First-principles data

A sheet of Hf2TiSe6 [P-31m] (4 layers) was studied in HSE06+D3, where its theoretical minimum direct energy gap equals 1.401 eV. The point defect Mg_i^0 in ordered Mg0.25Zn0.75Se0.25Te0.75 [Pmm2] (32-atom supercell, referenced to the pure elements) was studied in DFT-LDA (remark: doubtful: it includes the strain energy of another functional's geometry), where its formation enthalpy equals 0.79 eV. Within DFT-LDA, Pt2B [P6_3/mmc] is found to have an electronic density of states near the Fermi level (within about 0.4 eV) of 0.499 states/eV per atom. Within EAM (force field), Ni2Cu2Al3 [R3m] (remark: doubtful: it relaxed to a cell whose proportions differ from the given one's by over 8%; without LO-TO splitting) is found to have a maximum zone-center phonon frequency (no LO-TO splitting) of 293 cm-1. MgHf3Pt2 [Pmc21] was studied in MACE-MPA-0 (machine-learned potential), where its atomic volume equals 19.9 Å³/atom. Sc5Ru4Ga(1 1 0) [P4/mmm] (film 9.1 angstroms in thickness) was studied in vdW-DF2, where its electron work function equals 4.31 eV. The point defect V_F^0 (2-fold site) in CsRbTeF6 [P3] (27-site supercell) was studied in r2SCAN meta-GGA, where its total magnetic moment per cell equals 1 μ_B and its maximum local spin moment equals 0.233 μ_B. Within r2SCAN+D3(BJ), the point defect Mg_Sr in tetragonal SrCuO2 (sublattice concentration 1/8) is found to have an electronic density of states near the Fermi level (within about 0.4 eV) of 0.190 states/eV per atom. Within r2SCAN meta-GGA, L12 TiPd3 [Pm-3m] is found to have an electronic density of states near the Fermi level (within about 0.2 eV) of 0.501 states/eV per atom and a mean magnitude of the group velocity on the Fermi surface of 2.273 10⁵ m/s. Within r2SCAN+D4, Al2B3P4As(11-20) [R3m] (film 3.5 angstroms in thickness) is found to have a γ_surf of 0.77 J/m². Within r2SCAN+rVV10, Ge3Bi10Se2Te21 [Cm] (middle one of the dopant pairs) is found to have an E_int of the pair (< 0 for attraction) of -0.356 eV. Within DFT-LDA, Pt substituting for Si in SiO2 [I-42d] (1 in 16) is found to have a total magnetic moment per cell of 2 μ_B and a maximum local spin moment of 0.930 μ_B. The point defect V_Cu^0 in SrYCuS3 [Cmcm] (36-atom supercell, referenced to the pure elements) was studied in r2SCAN meta-GGA, where its formation enthalpy equals 1.17 eV. Within DFT (PBEsol), a neutral H vacancy (12-fold site) in Ba2CdH6 [I4/mmm] (45-atom cell) is found to have a total magnetic moment per cell of 0.984 μ_B and a maximum local spin moment of 0.029 μ_B. The point defect Sn_As in AsNbO4 [P-1] (sublattice concentration 1/6) was studied in r2SCAN+rVV10, where its a-axis lattice constant equals 5.135 angstrom, its lattice parameter b equals 5.151 angstrom, its length of lattice vector c equals 6.544 angstrom, its average bond length at the dopant site (3 nearest neighbors) equals 2.024 angstrom and its ΔV_atom/V_atom equals -3.018 %. CoCu4Al5(1 0 0) [C2/m] (film 15.0 angstroms in thickness) was studied in HSE06 hybrid DFT, where its theoretical energy gap equals 0.00 eV. Within r2SCAN meta-GGA, a neutral vanadium-on-tungsten antisite in V3W [Fm-3m] (32-site supercell) is found to have an average displacement of first-nearest-neighbor atoms away from the defect site of -0.022 angstrom and a maximum host-atom displacement Δr_max of 0.036 angstrom. Within vdW-DF2, the point defect P_O (5-fold site) in GdFeO3-type YTiO3 (sublattice concentration 1/24) (remark: doubtful: it includes the strain energy of another functional's geometry) is found to have a substitutional energy of 6.23 eV. Within r2SCAN meta-GGA, the point defect V_Al^0 (next to 5 Al, 8 Fe and 1 Ta) in TaFe4Al3 [P4/mmm] (32-site supercell) (remark: doubtful) is found to have an average displacement of first-nearest-neighbor atoms away from the defect site of -0.101 angstrom and a maximum host-atom displacement Δr_max of 0.349 angstrom. Within PBEsol+DMFT, ordered WVS2.5Se1.5 [P3m1] is found to have a maximum dynamically screened moment of a d shell in the paramagnetic state of 0.511 μ_B and a max. d-shell μ_inst of 1.836 μ_B. Within r2SCAN meta-GGA, a neutral Au-on-Y antisite in LaYAuZn [P4mm] (32-atom cell) is found to have an electronic density of states near the Fermi level (within about 0.4 eV) of 0.779 states/eV per atom. Ti3Ir2Pt(1 0 1) [P4/mmm] (film 11.1 angstroms in thickness) was studied in DFT (PBEsol), where its electron work function equals 4.27 eV. Fe2Co [I4/mmm] was studied in r2SCAN meta-GGA, where its electronic density of states near the Fermi level (within about 0.4 eV) equals 0.374 states/eV per atom, its spin polarization near the Fermi level equals -31.29 % and its maximum local spin moment equals 2.950 μ_B. Within PET-OMAD-S (machine-learned potential), PdAu2(10-11) [R-3m] (film 13.5 angstroms in thickness) is found to have a γ_surf of 1.47 J/m².